Computed values

Within PBE0-D3(BJ)//ωB97X-D3(BJ), the gas-phase ion-pair dissociation e⁻ + SnFBr → SnF⁺ + Br⁻ + e⁻ (remark: not checked against measurements) is found to have a 0 K thermochemical threshold energy of 7.52 eV.

Within optB88-vdW//rev-vdW-DF2, CH2NH adsorbed on Si-terminated PtSi(011) (axes b < a < c) (remark: the same calculation in rev-vdW-DF2 missed its lab check on binding energies) is found to have a Gibbs adsorption energy within the harmonic approximation at 200 °C and 10 Pa of -0.69 eV, a Gibbs adsorption energy within the harmonic approximation at 300 °C and 10 Pa of -0.43 eV and a Gibbs adsorption energy within the harmonic approximation at 400 °C and 10 Pa of -0.17 eV.

cyclo[CH2CH2CH2CHCH] adsorbed on Si-terminated Mo5Si3(110) was studied in rev-vdW-DF2, where its change in zero-point vibrational energy (ZPVE) upon adsorption equals 0.04 eV, its net atoms-in-molecules (AIM) charge of the adsorbate equals -1.16 e, its change in work function due to adsorption of one adsorbate per 1.01 nm² equals -0.65 eV and its harmonic ν_max of the adsorbate equals 2987 cm^-1.

Within rev-vdW-DF2, CHCCCHCHC(a) → CCHCHC(a) + CHC(a) on the iridium (211) surface (remark: not checked against measurements) is found to have a reaction energy with each species adsorbed separately of -0.47 eV.

OSiO adsorbed on Rh(111) was studied in RPBE//rev-vdW-DF2 (remark: the same calculation in rev-vdW-DF2 missed its lab check), where its formation energy referenced to gas-phase H2O, SiH4 and H2 equals -0.33 eV.

the F_O defect in a-In-Ga-Zn-O with a cation ratio of In:Ga:Zn = 1:3:2 (O site, defect-free cell: d(O–Ga) = 1.85 Å, d(O–In) = 2.06, 2.12 Å, d(O–Zn) = 2.47 Å) was studied in HSE06 hybrid DFT (remark: a learned potential made the glass; not checked against measurements; one site in one model; the ion has left its site, so it's more like an interstitial near a neutral vacancy), where its (1+/1-) charge transition level below the CBM equals -0.41 eV.

The etch step *NbO + *F → NbOF(g) (the Nb is an adatom, and takes F from the terrace) on Nb(110) with its terrace covered by 0.8 F per nm² (lateral cell area of 1.23 nm²) was studied in r²SCAN+rVV10 (remark: the open-shell product is less sure), where its zero-point contribution to ΔE_rxn to the separated products equals -0.05 eV.

Within r²SCAN + T-matrix and Boltzmann transport, Mn on Al's site in α-Al2O3 (space group R-3c) (charge -1, 5 unpaired electrons, no free-carrier scattering, 1e20 defects/cm³) (remark: this method missed its lab check on dopants that give free carriers; the defect's scattering is probably a little low; leaves out scattering by the defect's spin or reorientation) is found to have a lattice thermal conductivity perpendicular to the c axis at room temperature of 32.0 W/(m K) and a κ_L ∥ c at room temperature of 32.6 W/(m K).

Within transition-state theory on HSE06-D3(BJ)//r²SCAN+rVV10, the reaction [C4H9S]* + MoCl5 → Cl* + [C4H9S]MoCl4 at a full inhibitor layer of butanethiol (bound by BuSH → C4H9S* + H*; 0.7 per nm²) on amorphous SiO2 after drying, with exposed, strained Si and a free OH coverage of 1.4 per nm² (in-plane cell area 1.45 nm², pressure of the gas 10 Pa) (remark: not checked against measurements; an unconfirmed saddle; one patch of a glass that a learned potential made; the slab has a lower form; with estimated vibrations) is found to have a log10 of net reaction events per site per second at 250 °C, disregarding competing reactions of -1.4, a log10 of net reaction events per site per second at 400 °C, disregarding competing reactions of -1.4 and a log10 of net reaction events per site per second at 550 °C, disregarding competing reactions of -1.4.

anatase TiO2 (112) (bulk I41/amd, free-standing slab, 6 cation layers) (O → 2 Cl substitution, 1 per 29 Å² on each side) was studied in LDA on r²SCAN+rVV10 geometries (remark: not checked against measurements; these methods wrongly put other TiO2 phases below rutile), where its energy relative to the bulk rutile (P42/mnm) phase and free HCl and H2O at 0 K equals 114.7 meV per cation and its energy of the parent bulk crystal relative to bulk rutile (P42/mnm) equals -35.8 meV per cation.

BN* → B* + N* on Si-terminated TiSi2(111) in the C54 structure was studied in optB88-vdW//rev-vdW-DF2 (remark: the same calculation in rev-vdW-DF2 missed its lab check; the surface itself rearranges; the barrier may be too low, as DFT didn't follow the whole path), where its E_TS − E_IS, with the adsorbed reactant as initial state equals 1.28 eV.

gaseous MoH4 was studied in PBE0-D3(BJ), where its r(Mo-H) between the central atom and the ligand equals 1.687 Å, its intrinsic atomic orbital partial charge on the central molybdenum equals 0.79 e and its Q_Bader of the central Mo equals 1.44 e.

Within transition-state theory on r²SCAN+rVV10, the reaction [C6H6N]* + MoCl5 → Cl* + [C6H6N]MoCl4 at a full inhibitor layer of aniline (bound by aniline + OH* → C6H6N* + H2O; 4.2 per nm²) on amorphous HfO2 with 6.7 OH per nm² (1.19 nm² cell, gas at 10 Pa) (remark: not checked against measurements; from a constrained structure, not a true saddle; one patch of a glass that a learned potential made; with estimated vibrations) is found to have a log10 of the back-reaction rate constant in s⁻¹ at 400 °C of -1.0 and a log10 of the probability of reaction per gas-surface collision at 400 °C of -6.7.

P42/nmc-phase Hf0.5Zr0.5O2 whose cation sites are 6.25% Lu and whose O sites are 1.56% vacant, the vacancies compensating the dopant (in-plane lattice fixed to the polar phase's (001) plane at -2% biaxial strain, most stable orientation of this phase, one Hf15Zr15Lu2O63 special quasirandom structure) was studied in r²SCAN+rVV10, where its O effective coordination number equals 3.5 and its d_mean(O), bond length equals 2.148 Å.

Within DFT (PBEsol), wurtzite AlN doped with 8.33% B on the cation sites ((0001) thin film under +1% biaxial strain, one quasirandom Al44B4N48 supercell) (remark: the same calculation in r2SCAN+rVV10 missed its lab check) is found to have an electromechanical coupling coefficient k_t² of 8.9 %.

Pd2Si2Sr (space group I4/mmm, #139) (r2SCAN lattice parameters and atomic positions) was studied in PBEsol + Boltzmann transport with a constant relaxation time (remark: the same calculation in r2SCAN missed its lab check on Hall coefficients for a constant mean free path; a component's sign depends on the scattering that is assumed), where its ordinary Hall effect (OHE) coefficient in a weak a-axis magnetic field at 295 K (negative for electrons) equals 1.06 ×10⁻¹⁰ m³/C, its low-field ordinary Hall coefficient R_H at 295 K for B ∥ c equals -0.379 ×10⁻¹⁰ m³/C and its directional mean of the ordinary Hall coefficient for ω_cτ ≪ 1 at 295 K (R_H < 0 for electrons) equals 0.583 ×10⁻¹⁰ m³/C.

Within ωB97M-V//ωB97X-D3(BJ), gaseous ZrCl2Br2 (name: dibromodichlorozirconium) is found to have a weight of Br-centered 4p orbitals in the vertical-ionization hole orbital of 94 %, a weight of Cl-centered 3p orbitals in the vertical-ionization hole orbital of 5 % and a hole-orbital RMS radius (vertical ionisation) of 2.4 Å.

Within harmonic transition-state theory on r²SCAN+rVV10//rev-vdW-DF2, SiCl3CH3(a) → CH3(a) + SiCl3(a) on the molybdenum (110) surface (remark: the same calculation in rev-vdW-DF2 missed its lab check on barriers; the path may rise further; only an estimate, as no saddle converged; further bonds break past the saddle) is found to have a log₁₀ of the forward rate constant k_f (s⁻¹) at 200 °C of 10.7, a log₁₀ of the forward rate constant k_f (s⁻¹) at 300 °C of 10.9, a log₁₀ of the forward rate constant k_f (s⁻¹) at 400 °C of 11.1, a log10 of the site-normalized backward rate constant in s⁻¹ at unit coverages, 300 °C of -4.0 and a log10 of the fraction of gas-phase collisions with the surface that lead to reaction at 300 °C of 0.0.

a wurtzite AlN(0001) film sandwiched between two Mo(110) electrodes under short-circuit boundary conditions (film: 10 cation layers, single domain, electrodes: BCC Mo strained to film, interfaces: abrupt) was studied in PBEsol with a finer k-mesh on r²SCAN+rVV10 geometries (remark: the same calculation in r2SCAN+rVV10 missed its lab check; includes any change in the interface's bonding), where its n-type SBH difference between polarization states (away from minus toward the electrode) equals -0.55 eV.

Within transition-state theory with Eckart tunneling on PBE0-D3(BJ)//ωB97X-D3(BJ), the gas-phase insertion Si(CH3)3(N(CH3)2) + SiH2 → CH3N(CH3)Si(CH3)2SiH2CH3 (remark: the same calculation in ωB97M-V missed its lab check on rates; may be far slower at low pressure) is found to have a log10 of the bimolecular rate constant in cm³/(molecule·s) at 100 °C (high-pressure limit) of -16.1, a log10 of the bimolecular rate constant in cm³/(molecule·s) at 200 °C (high-pressure limit) of -15.9, a log10 of the bimolecular rate constant in cm³/(molecule·s) at 300 °C (high-pressure limit) of -15.7 and a log10 of the bimolecular rate constant in cm³/(molecule·s) at 400 °C (high-pressure limit) of -15.6.

Within ωB97M-V/SMD//B3LYP-D4, rupture of the Ga–N bond of Ga(OH)2(H2O)-NHGa(OH)2(H2O) (a molecular model of GaN) in water on attack by HO2⁻ (whose O–O linkage stays intact) (extra explicit waters: 3, etchant: 1 M, path: new group binds to the metal first) (remark: this method missed its lab check; includes the metal's uptake of water; the metal may hold too few waters; forms with a further bridge, which can be much lower, were left out) is found to have an electronic energy of the entrance-channel complex relative to the separated-reactant asymptote of -131.2 kJ/mol, an E_elec rel. to isolated reactants (TS1, Ga-O formation/H transfer) of -80.5 kJ/mol, a ΔE_elec (separated reactants → INT, bond intact, new metal-bound group other than H2O) of -122.4 kJ/mol, an electronic energy of TS2 (Ga-N bond cleavage) relative to the separated reactants of -58.3 kJ/mol and an electronic energy of the post-reaction complex with respect to the separated reactants of -128.2 kJ/mol.

the gas-phase reaction Al(MeCp)Cl2 → Al(MeCp)Cl + Cl was studied in r²SCAN+rVV10//PBE0-D3(BJ) (remark: not checked against measurements), where its enthalpy of reaction at 298 K equals 466.1 kJ/mol.

Within r2SCAN meta-GGA, an ordered alloy formed by replacing 1 out of every 8 Al atoms with Zn in aluminum nitride (AlN) (space group P63mc, #186) (wurtzite, charge-neutral Al7ZnN8 supercell, space group P3m1, (10-10)[-12-10] shear, other stress components relaxed) is found to have a stored elastic energy under 21% shear deformation of 132.7 meV/atom, a stored elastic energy under 23.3% shear deformation of 158.5 meV/atom, a stored elastic energy under 24.5% shear deformation of 172.7 meV/atom, a stored elastic energy under 26.2% shear deformation of 192.5 meV/atom and a stored elastic energy under 28% shear deformation of 211.5 meV/atom.

Within PBEsol on r²SCAN geometries, niobium interstitial in amorphous Ta4N5 (largest-void insertion with ionic relaxation, mean of the per-site values) (remark: the same calculation in r2SCAN missed its lab check; a learned potential made the glass; single hops understate the barrier to diffusion) is found to have an activation energy of the lowest-barrier elementary jump of 1.90 eV and a solution energy at the saddle point of the lowest-barrier hop, relative to bulk Nb of 1.11 eV.

a 2-atom gold cluster supported on bare β-Si3N4(0001) (lowest in energy among the heaped or upright isomers) was studied in r²SCAN+rVV10 (remark: the surface is metastable, as it has a lower form), where its closest Au···Au contact within the cluster equals 2.48 Å, its shortest distance to a surface N atom equals 2.09 Å, its Bader net charge on the supported cluster (positive = electron-deficient) equals -0.16 e, its net spin magnetisation of the cluster by Hirshfeld partitioning equals 0.0 μB and its cluster–support adhesion energy, E_adh (gas-phase cluster fixed in the adsorbed geometry as reference, positive for binding) equals 3.28 eV.

the reactant complex of the gas-phase protolysis Cu(acac)2 + N2H4 → Cu(NH2NH)(acac) + Hacac (doublet; Hacac: acetylacetone (enol), acac: acetylacetonate) was studied in ωB97X-D3(BJ), where its H-O bond distance (bond that forms during the reaction) equals 2.33 Å and its hydrogen-oxygen bond order from Mayer analysis for the bond that the reaction forms equals 0.00.

The reaction [C2H5O]* + HfI4 → I* + [C2H5O]HfI3 at a full inhibitor layer of ethanol (bound by EtOH → C2H5O* + ½ H2; 5.7 per nm²), less one molecule per cell, on clean (0001) surface of ruthenium (lateral cell area: 1.57 nm²) was studied in rev-vdW-DF2//r²SCAN+rVV10 (remark: not checked against measurements; the separated products may be too high), where its ΔE_r for non-interacting reactants going to non-interacting products equals -1.69 eV.

the aqueous conversion of [Sn(H2O)5]²⁺ (roughly square pyramidal, singlet) to [Sn(H2O)4]²⁺ (seesaw, singlet) (reaction balanced with liquid water) was studied in r²SCAN-D4/SMD//B3LYP-D4 with no outer waters (remark: not checked against measurements), where its standard Gibbs energy difference (products − reactants) at 25 °C equals 6.8 kJ/mol.

Within ωB97M-V/C-PCM//B3LYP-D4, the aqueous cleavage of the Si-N bond of Si(OH)2F-NHSiH3 (a cluster model of silicon nitride) by F⁻ (3 further explicit waters, etchant at 1 mol/L, associative path) (remark: this method missed its lab check) is found to have a ΔG of the reactant complex vs. separated reactants (25 °C) of 6.7 kJ/mol, a G_rel of the 1st TS (forming Si–F bond, 25 °C, zero at separated reactants) of 20.8 kJ/mol, a Gibbs free energy of the first intermediate (adduct) relative to the separated reactants at 25 °C of -6.1 kJ/mol, a ΔG‡(TS2, H transfer) measured from the separated reactants at 25 °C of 52.6 kJ/mol, a second-intermediate free energy referenced to the free reactants (adduct, 25 °C) of 43.7 kJ/mol and a relative free energy ΔG of the adduct INT3 at 25 °C with the separated reactants as reference of 30.9 kJ/mol.

Within r²SCAN+rVV10, an unsupported 5-cation-layer ZrO2 (101) slab cleaved from the tetragonal P42/nmc phase (Miller indices referred to a 3.6 × 3.6 × 5.2 Å cell, NH substituted for O, 2 per 45 Å² surface cell on each side) (remark: not checked against measurements) is found to have a mean cation q_Bader (cation layer 1 from the surface, two-face average) of 2.63 e, a mean cation q_Bader (cation layer 2 from the surface, two-face average) of 2.69 e and a mean cation q_Bader (cation layer 3 from the surface, two-face average) of 2.69 e.

Within RPBE, Cl substituting for Cu at the metastable form of the Σ5 (310)[001] symmetric tilt grain boundary in θ-CuAl2 (one solute atom per 0.91 nm²) (remark: not checked against measurements; a lower structure may exist; the solute relaxes over 1 Å off that site) is found to have a minimum segregation energy over all sites, relative to a substitutional site in bulk CuAl2 (negative if bound) of -1.66 eV.

Within r²SCAN + Boltzmann transport, D019 Al3Y(0001) roughened by a half-monolayer strip of its own atoms between two straight steps (step spacing ≈ 10.9 Å, surface cell area 137 Å²) (remark: this method missed its lab check on pure metals) is found to have a degree of diffuse electron scattering, 1 - p (0 when purely specular) of 0.600, a dρ/d(1/t) per surface in the thick-film limit, averaged over transport directions of 35.98 μΩ cm nm, a (ρ − ρ_bulk)·t per surface of a thick film (current along [11-20], ∥ steps) of 34.24 μΩ cm nm and a Δρ_⊥·t per surface in the large-thickness limit (current across the steps, along [1-100]) of 37.62 μΩ cm nm.